DFT results

Fm-3m Au(111) on P2/c ScTaO4(110), fit 2
functional: r2SCAN+rVV10
shortest film–substrate distance: 2.39 Å
interfacial dipole: 0.398 eV

film of Al(100) on Zn3P2(001)
functional: r2SCAN+rVV10
shortest film–substrate distance: 2.38 Å
interfacial dipole: 0.269 eV